crystal, symmetry, method, remark, formation energy [eV atom⁻¹]
HfZr₂TiN₄, "Pmm2, no. 25", DFT (PBE), doubtful: it includes the strain energy of another functional's geometry, -1.69
Ga₄TeSeS₂, "P3m1, no. 156", optB88-vdW, doubtful: it includes the strain energy of another functional's geometry, -0.58
BiYO₃, "Pmm2, no. 25", PBE+D3(BJ), -, -2.32
Al₅InAs₆, "Cm, no. 8", MACE-MPA-0 (machine-learned potential), -, -0.43